compound & symmetry & system & functional & remark & result \\
\hline
4H-SiC & - & vanadium substituting for Si next to S substituting for C, 4H phase, defect charge +2, point group Cs but approximately C3v & PBEsol at r2SCAN's lattice & - & average S–Si bond length over 3 bonds to the defect S 2.199 Å \\
electron-attachment-induced cleavage of vapor-phase Ru(O)H into neutral RuH and the atomic oxygen anion & - & - & B2GP-PLYP-D3(BJ)//ωB97X-D3(BJ) & not checked against measurements & thermochemical threshold at 0 K 3.73 eV \\
one Rh atom on free-standing pristine monolayer 1H-MoS$_{2}$, at 6% biaxial tension & - & - & rev-vdW-DF2 on r2SCAN+rVV10 geometries & not checked against measurements & cross-layer diffusion barrier from the global-minimum site 1.26 eV \\
Mn at the Σ5 symmetric tilt grain boundary on the (310) plane with [001] tilt axis in fcc Rh & - & Rh-site substitution, d = 2.3 Å from the GB plane, GB area per solute 0.91 nm² & DFT (r2SCAN) & this method missed its lab check & E$_{seg}$ relative to a substitutional site in bulk Rh (negative if bound) -0.06 eV \\
ZrCl$_{4}$ adsorption on the pristine TiN(111) slab with Ti termination & - & coverage 1.08 per nm², reacted: split into ZrCl2 (on Ti) and 2 × Cl (on Ti), 2 Zr-Cl bonds opened & r2SCAN+rVV10 & this method missed its lab check; the slab's magnetism is unchecked; the slab's magnetism is probably much exaggerated; other products may be lower & adsorption energy of the reacted state relative to the gas-phase molecule (negative if exothermic) -5.56 eV \\
gaseous ZrCl(NH2)⁺ & - & doublet, cation of: amidochlorozirconium & ωB97X-D3(BJ) & - & E$_{ZPE}$ 0.695 eV; harmonic frequency of the softest vibrational mode 118 cm⁻¹; ω$_{max}$ (harmonic) 3596 cm⁻¹ \\
freestanding ZrO$_{2}$ membrane with (112) faces and 8 cation layers, derived from the tetragonal P42/nmc polymorph & - & planes indexed in a 3.6 Å × 3.6 Å × 5.2 Å cell, 3 O → 2 N exchanges at a coverage of 1 per 37 Å² cell on each face & HSE06 on r2SCAN+rVV10 geometries & this method missed its lab check; it may have no barrier to the lower form; only metastable; the k-mesh can miss a band edge & ionisation energy I from bulk E$_{v}$ at the face with higher E$_{vac}$ 6.73 eV; IP (bulk VBM, lower-vacuum-level side) 6.54 eV \\
gaseous MgMe2⁺ & - & doublet, cation of: dimethylmagnesium & ωB97X-D3(BJ) & - & E$_{ZPE}$ 1.825 eV \\
the reaction CN* → C* + N* on Si-terminated Mo3Si(110) & - & - & rev-vdW-DF2 & not checked against measurements & energy change of the surface reaction, each species adsorbed on its own 0.38 eV \\
amorphous In-Ga-Zn oxide (In:Ga:Zn = 1:3:6) & - & Zn atom (neighbours O at 1.88, 1.90 and 2.08 Å; H at 1.76 Å; nearest metal Zn at 2.69 Å; 1.76 Å from the defect) at an O vacancy holding two H (charge +1; as two H on metals; the missing O was bonded to 4 Zn; nearest metals Zn at 1.8 Å, Zn at 2.1 Å, Zn at 2.5 Å, Zn at 2.8 Å and Ga at 3.4 Å) & HSE06 on r2SCAN geometries & a learned potential made the glass; the structure isn't a minimum in HSE06; this form is never the stable one in HSE06 & s-orbital spin population in the atom's PAW sphere -0.007 electrons; l = 1 projected spin population in the atom's PAW augmentation sphere 0.007 electrons; d component of the site-projected spin magnetisation (PAW sphere) 0.031 electrons \\
wurtzite AlN with In on 50% of the cation sites & - & stress-free, one quasi-random Al24In24N48 cell, uniform polarization reversal through the layered hexagonal structure & r2SCAN+rVV10 & this method missed its lab check; real films switch at far lower fields & intrinsic coercive field from the maximum slope of the switching path, forward 33.9 MV/cm; homogeneous-switching coercive field from the path's steepest slope, backward 33.9 MV/cm \\
single Ga interstitial in bond-switching amorphous SiO$_{2}$ of ordinary density & - & charge state +1, E$_{F}$ at midgap, averaged over the lowest-energy site of each cell & DD-PBE0 on r2SCAN geometries & not checked against measurements; the glass is a bond-switching model & insertion energy relative to an isolated Ga atom -2.29 eV \\
anation of [In(H$_{2}$O)$_{6}$]³⁺ by CH$_{3}$S⁻ in aqueous medium to yield [In(CH$_{3}$S)(H$_{2}$O)$_{5}$]²⁺ and H$_{2}$O & - & ligand, in any protonation state: methanethiolate & PBE0-D3(BJ)/SMD//B3LYP-D4 with 12 explicit outer waters & the same calculation in ωB97M-V/SMD missed its lab check; the method's mean absolute error on like measurements is 2.2 log units; a structure keeps a stray imaginary mode & common logarithm of the equilibrium binding constant at 25 °C 11.7 \\
amorphous In-Ga-Zn oxide (In:Ga:Zn = 1:3:2) & - & O atom (bonded to 2 In and 1 Ga; to 3 In and 1 Ga without the defect; 2.74 Å from the defect) at interstitial H (charge -1; as H on metal; nearest metals Zn at 1.9 Å, In at 1.9 Å, Ga at 2.6 Å, In at 2.8 Å and Zn at 2.8 Å) & LAK on r2SCAN geometries & such values missed their lab check; a learned potential made the glass; usually not the lowest form at this charge; includes a lasting rearrangement of the glass & ¹⁷O quadrupole coupling C_Q (eQV_zz/h) 3.81 MHz \\
gaseous V(NMe2)3⁻ & - & quartet, anion of: tris(dimethylamido)vanadium & ωB97X-D3(BJ) & - & stockholder (Hirshfeld) charge on V 0.24 e; Hirshfeld group charge per coordinated dimethylamide -0.41 e; Hirshfeld spin population on the V atom 2.74; Hirshfeld (stockholder) spin population of each dimethylamido moiety 0.09 \\
quartz (SiO$_{2}$) & P3$_{2}$21, trigonal & Al substituting for Si (AlSi), M$_{tot}$ = 2 μ_B at q = +1, M$_{tot}$ = 1 μ_B at q = 0 & hybrid DFT (HSE06) & - & charge-state transition level (1+/0) referenced to the VBM 0.20 eV; charge-state transition level (1+/0) under the CBM 7.62 eV \\
Ta(HBr)(NH)Br$_{2}$* dissociation into Ta(NH)Br$_{2}$* + HBr* on the nitrogen-terminated (10-11) surface of ε-TaN & - & - & RPBE//rev-vdW-DF2 & - & activation barrier relative to the adsorbed reactant 0.53 eV \\
freestanding HfO$_{2}$ membrane with (100) faces and 7 cation layers, derived from the tetragonal P42/nmc polymorph & - & Miller indices referred to a 3.6 × 3.6 × 5.2 Å cell, clean surface & HSE06 on r2SCAN+rVV10 geometries & not checked against measurements; the k-mesh can miss a band edge & E$_{vac}$ − E$_{CBM}$(bulk) averaged over both faces 0.59 eV \\
isolated neutral Mn–Sn atom pair & - & lowest state found, E(AB) − E(A) − E(B) & scalar-relativistic MP2 & not checked against measurements & pair interaction energy at an interatomic distance of 0.8 Å 377.3 eV; pair interaction energy at an interatomic distance of 1 Å 161.2 eV; pair interaction energy at an interatomic distance of 1.1 Å 106.8 eV; pair interaction energy at an interatomic distance of 1.3 Å 43.71 eV; pair interaction energy at an interatomic distance of 1.4 Å 31.31 eV; pair interaction energy at an interatomic distance of 1.5 Å 21.05 eV \\
isolated neutral Al–Os atom pair & - & unrestricted formalism, lowest electronic state obtained & scalar-relativistic r2SCAN & - & difference between the numbers of majority- and minority-spin electrons at 0.6 Å 1; difference between the numbers of majority- and minority-spin electrons at 0.7 Å 1; difference between the numbers of majority- and minority-spin electrons at 0.8 Å 1; difference between the numbers of majority- and minority-spin electrons at 0.9 Å 1; difference between the numbers of majority- and minority-spin electrons at 1 Å 1; difference between the numbers of majority- and minority-spin electrons at 1.1 Å 1 \\
cleavage of the Si–O bond in Si(OH)$_{3}$-OH by aqueous HCl & - & associative mechanism, 3 additional explicit waters, preformed etchant complex at 1 mol/L & DLPNO-CCSD(T)/CBS//B3LYP-D4 plus ωB97M-V/SMD solvation & this method missed its lab check; the change with temperature is unreliable & log10 of the Eyring rate constant per bond (s⁻¹) at 80 °C and 1 M preassociated etchant 1.1 \\
heavily doped Ge (Fd-3m) with In substituting for 1.85% of the host atoms (8.1×10²⁰ cm⁻³) & - & periodic dopants in charge state q = 0, undoped lattice parameters from r2SCAN, w/o SOC, CB edge taken as E$_{c}$(L) & TASK on r2SCAN geometries & not checked against measurements & host-core-aligned shift of the valence band maximum (VBM) with doping 0.190 eV; valence-band-edge spectral weight after doping 90 %; projection of the VBM state onto In 5.2 %; doping-induced conduction band edge shift (aligned at the host cores) 0.072 eV; retained spectral weight at the conduction band minimum (CBM) 95 %; In share of the CB edge 0.6 % \\
anatase TiO$_{2}$ with 3 Ti replaced by Sn in a supercell of 8 formula units & - & single SQS, zero stress, space group P2, ideal anatase axes with a ≤ b & r2SCAN+rVV10 & not checked against measurements; includes local shifts around the defects & average Ti polar off-centering along a 0.002 Å; average polar displacement of Ti along b 0.002 Å; average c-axis polar displacement of titanium atoms 0.000 Å; ionic polarisation using formal charges 0.2 μC cm⁻² \\
a-In-Zn-O (cation ratio In:Zn = 1:1) & - & Zn atom (bonded to 4 O; 3.00 Å from the defect) at an O vacancy (charge +2; the missing O was bonded to 1 In and 3 Zn; nearest metals Zn at 2.3 Å, Zn at 2.3 Å, Zn at 2.5 Å, In at 2.5 Å and Zn at 3.0 Å) & HSE06 on r2SCAN geometries & such values missed their lab check; a learned potential made the glass & ⁶⁷Zn quadrupolar coupling constant C_Q 20.9 MHz \\